DFT results

At the GGA-PBEsol level, Ba2MgSe2I2 [I4/mmm] (on the lattice of Ba2MgS2I2) shows a minimum optical phonon frequency ω_min at the Γ point (imaginary modes negative) of 53.64 1/cm, a relative permittivity εr (electronic contribution, averaged over directions) of 5.442, an orientationally averaged refractive index in the long-wavelength limit of 2.333 and a Δn (ne − no) of 0.002. At the GGA-PBEsol level, SnTi2LaC [P4/mmm] (remark: without LO-TO splitting) shows a highest optical phonon frequency at Γ of 515 1/cm. At the r²SCAN level, CdAg2SiTe4 [I-42m] (at the lattice parameters of Ag2CdGeTe4) shows an average nearest-neighbor distance of 2.659 Å and a mean distance d_avg of the 4 nearest atoms from the Si site of 2.554 Å. According to HSE, Ir2HfLa [P4/mmm] has a minimum optical phonon frequency ω_min at the Γ point (imaginary modes negative) of 74.10 1/cm. According to r²SCAN, AuLaO3 [Ama2] has a ΔEf of -2.09 eV/atom. At the HSE level, Ag3Co3O4 [R-3m] (remark: not the ground state) shows a net spin moment of 0.80 μB/atom. At the GW (G₀W₀@r²SCAN) level, Na2CsSbSeS3 [Cm] shows a calculated band gap Eg of 4.14 eV. According to SCAN+rVV10, RhNb [P2_1/m] has a DOS within ~0.2 eV of EF of 0.659 states/eV per atom and an average electron speed at the Fermi level of 4.905 10⁵ m/s. According to GGA-PBEsol, PdV5 [Cmmm] (under an applied pressure of 4.5 GPa) (remark: without LO-TO splitting) has a highest optical phonon frequency at Γ of 301 1/cm. According to TASK, In6As5Sb [Pmm2] has a calculated Eg^dir of 0.267 eV. At the LDA level, ZnHgMg2Te4 [I-42m] shows a calculated band gap Eg of 0.85 eV. At the HSE level, AgGeP [R3m] (at the lattice parameters of AgSiP) (remark: without LO-TO splitting) shows a highest optical phonon frequency at Γ of 460 1/cm.